Calculations on the (111) surface of CuTa2O6 [P42/mnm] with r²SCAN+U+rVV10 (remark: may be polar) yield an E_surf of 1.44 J/m2.